MS0 predicts that substitutional yttrium on the gadolinium site in Mg₃Gd intermetallic (Fm-3m) (1-in-8 replacement) (remark: not the ground state; doubtful) has a density of states within about 0.4 eV of the Fermi level of 0.438 states/eV per atom, a spin polarisation near the Fermi level of 4.02 %, a net spin moment of the cell of 37.18 μB and a largest spin moment on one atom of 7.219 μB. r²SCAN predicts that Cu₂BeGeSe₄ (Amm2) has a density of states within about 0.4 eV of the Fermi level of 0.247 states/eV per atom. r²SCAN+D3(BJ) predicts that Cu substituting for Zn (site 3 of 5) in MgZn5O6 (Pm) (1 in 10) has a net spin moment of the cell of 1 μB and a largest spin moment on one atom of 0.665 μB. DFT-LDA gives the Sc₂AsS(11-20) surface (R-3m) (13.1 Å thick film) a work function of 3.77 eV. r²SCAN gives Ni₂AgAl₃ intermetallic (P4/mmm) a density of states within about 0.2 eV of the Fermi level of 0.306 states/eV per atom. r²SCAN predicts that ordered CdS₀.₆Se₀.₄ (Immm) has a volume of 21.3 Å³/atom. HLE17 predicts that Ta₄Ir intermetallic (I4/m) has a density of states within about 0.2 eV of the Fermi level of 0.650 states/eV per atom. GGA-PBEsol predicts that the ZnHg₂STe₂(11-20) surface (P3m1) (6.5 Å thick film) has an electron affinity of 4.24 eV. r²SCAN gives the (10-10) face of lanthanum indium antimonide La₆In₂Sb (P-62m) (7.5 Å thick film) a surface energy of 0.93 J/m2. HSEsol gives a neutral zinc-site vacancy (next to 2 Pd and 8 Zn) in ZrPdZn₁₁ intermetallic (P-1) (supercell size: 26 atoms) a density of states within about 0.4 eV of the Fermi level of 0.291 states/eV per atom. HSE gives the (110) face of Mg₂YNi intermetallic (Cmcm) (11.1 Å thick film) a work function of 3.47 eV. B1WC gives Cd2HgC3N6 (C2/m) a calculated band gap of 2.46 eV. SevenNet-0 (machine-learned potential) predicts that substitutional selenium on the nitrogen site (site 3 of 4) in ordered Hf₁.₅Ti₁.₅CN₂ (P4mm) (1-in-16 replacement) has a substitution energy of 3.70 eV. GGA-PBEsol predicts that substitutional cadmium on the molybdenum site in molybdenum phosphide MoP₂ (Cmc2₁) (1-in-12 replacement) has a density of states within about 0.4 eV of the Fermi level of 0.241 states/eV per atom. r²SCAN gives a (001) film of Ir₂O₂F₃ (thickness: approx. 11 Å, indexing: ordered cell, substitution: Br for outermost F) (remark: doubtful) a work function of 6.27 eV. DFT-LDA predicts that a (10-10) film of Hf₃RhPd₂Al₃ intermetallic (thickness: approx. 12 Å, indexing: ordered cell, substitution: Pt for outermost Pd) has a calculated band gap of 0.00 eV. GGA-PBEsol gives Ti₅MoZn₄ intermetallic (P4/mmm) a bulk modulus of 134 GPa. r²SCAN+D3(BJ)-ATM gives the (110) face of Ba₄PtAg₂ intermetallic (C2/m) (4.5 Å thick film) a density of states within about 0.2 eV of the Fermi level of 0.859 states/eV per atom. HSE gives the (010) face of yttrium gallium telluride Y₆GaTe₅ (C2/m) (19.2 Å thick film) a work function of 2.83 eV. GGA-PBEsol gives substitutional cadmium on the indium site in B1 InAs (1-in-16 replacement) a lattice constant a of 5.648 Å, a mean distance from the doped site to its 6 nearest neighbours of 2.833 Å and a change in volume per atom of -0.414 %. HISS predicts that the (001) surface of Sb3Te2Se2 (C2/m) (14.3 Å film) has a calculated band gap of 0.00 eV. GGA-PBEsol predicts that substitutional tin on the tellurium site in 1T-PtTe₂ (1-in-18 replacement) has a density of states within about 0.4 eV of the Fermi level of 0.352 states/eV per atom. r²SCAN predicts that a neutral iodine-site vacancy (site 2 of 3) in copper iodide CuI₃ (P-1) (32-atom simulation cell, Cu-rich chemical potentials) has a formation energy of 0.21 eV. optB86b-vdW predicts that HfAuIn intermetallic (Cmcm) has a density of states within about 0.2 eV of the Fermi level of 0.400 states/eV per atom. GGA-PBEsol gives the (10-11) face of platinum gallium silicide Pt₆Ga₈Si (R-3) (11.7 Å thick film) a density of states within about 0.2 eV of the Fermi level of 0.304 states/eV per atom. DFT-LDA gives the (100) face of ScPt₂Zn intermetallic (I-4m2) (3.8 Å thick film) (remark: doubtful: it includes the strain energy of another functional's geometry) a surface energy of 1.69 J/m2. r²SCAN+SOC gives substitutional strontium on the niobium site in β-Nb₂C (P-31m) (1-in-18 replacement) a density of states within about 0.4 eV of the Fermi level of 0.542 states/eV per atom. GGA-PBEsol gives Sc substituting for Fe (site 1 of 2) in Fe3O4 (Amm2) (1 in 18) (remark: doubtful: the cell isn't fully relaxed) a substitution energy of -5.97 eV. PET-OMat-S (machine-learned potential) predicts that substitutional aluminum on the cadmium site in potassium sodium cadmium fluoride K₂NaCdF₆ (I4/m) (1-in-4 replacement) has a substitution energy of -8.29 eV. r²SCAN predicts that the (11-20) surface of Co3NiCu3 (R3m) (6.2 Å film) has a surface energy of 2.19 J/m2. SevenNet-l3i5 (machine-learned potential) predicts that Y substituting for Sr in SrCa2Cu2 (P4/mbm) (1 in 6) has a substitution energy of -0.02 eV. r²SCAN gives substitutional titanium on the scandium site (site 1 of 2) in lanthanum yttrium scandium oxide LaY₃Sc₄O₁₂ (Pm) (1-in-8 replacement) a net spin moment of the cell of 1 μB and a largest spin moment on one atom of 0.694 μB.